Compound; Symmetry; System; Method; Remark; Result
monoclinic HfO2; P21/c; In on Hf's site next to S on O's site, charge 0, spin 1/2, on the O site with 3 Hf at a mean 2.08 Å, about C1 symmetry; HSE06; this charge is never the stable one; "net unpaired spin on all hafnium atoms combined 0.02 electrons; net unpaired spin on all indium atoms combined 0.01 electrons; net unpaired spin on all oxygen atoms combined 0.50 electrons; net unpaired spin on all sulfur atoms combined 0.47 electrons"
monoclinic diarsenic triselenide; P2₁/c; substitutional Rh impurity at the As site, 4e position, CN = 3 (Se), average neighbour distance 2.42 Å; r2SCAN+rVV10 with HSE06 band edges; such peaks were too low in GaN; peak photon energy emitted if hole capture by the -1 charge state is radiative 1.17 eV
c-boron nitride; -; H at an interstitial site complexed with a missing B atom, charge +1, spin 3/2, about C3v symmetry, nucleus: H with 1 N at 1.03 Å, part of the defect, 2.04 Å from the atom with the most spin; HSE06; "a state with opposed spins is lower; not HSE06's ground state"; "¹H isotropic hyperfine coupling constant -2.97 MHz; ¹H dipolar hyperfine coupling T (A∥ = a_iso + 2T) 4.68 MHz; Voronoi spin population of the atom 0.082 electrons; PAW-sphere s spin population of the atom -0.002 electrons; atomic p spin population ρp (PAW sphere) 0.009 electrons"
InAl3As4; P-43m; interstitial P, an ordered alloy, with the pure elements as reservoirs; HSE06; "a lower state may be missing; not checked against measurements"; "E_form (EF at midgap) 2.82 eV; most stable charge state with the Fermi level at midgap 1 e; formation energy (charge +1, Fermi level at VBM) 1.74 eV; formation energy (charge -1, Fermi level at VBM) 4.23 eV"
aqueous cleavage of the Sn-O bond of Sn(CH3)(OH)2-OSn(OH)2CH3 (a cluster model of a tin-oxo resist) by HO2⁻ (keeping its O-O bond); -; 1 M etchant, 3 more waters treated explicitly, bond from the metal to the incoming group forms first; r2SCAN-D4/SMD//B3LYP-D4; "this method missed its lab check; a lower path may exist; the metal has fewer neighbors than in many solids, so may react far more easily than its film; the metal may hold too few waters; ωB97M-V's barriers on metals are below measured ones; forms with a further bridge, which can be much lower, were left out"; "largest free energy barrier at 25 °C measured from the reactants or any preceding minimum 24.2 kJ mol⁻¹; log10(k_Eyring/s⁻¹) per bond at 25 °C with 1 mol/L etchant 8.6"
MgO; Fm-3m; N on O's site next to a vacancy of Mg, charge +1, Cs symmetry, local vibrational mode: the only one, mainly a stretch of O-N; HSE06 at r2SCAN's lattice; its lab check passed, but had no case like this; harmonic wavenumber ν̃ 1291 cm^-1
cubic Y2O3; Ia-3; Bi on Y's site, on the Y site with 6 O neighbours at a mean 2.28 Å, net spin 1 μB at charge -1 and 0 μB at charge -2, in a metastable form at charge -2; HISS; "one charge is never the lowest (negative U); such values missed their lab check"; E_opt (vertical), electron photoionization to the conduction band from charge -2 2.53 eV
Mg-doped rock-salt CaO (2 Mg replacing Ca in 16 formula units); -; one quasi-random cell, stress-free, space group Fmmm, pseudocubic axes a ≤ b ≤ c, single domain at 0 K and fixed strain; PBEsol; the same calculation in r2SCAN+rVV10 missed its lab check; "average static dielectric constant 18.1; static dielectric constant along a 18.0; static relative permittivity along the b axis 18.1; static dielectric constant along c 18.1"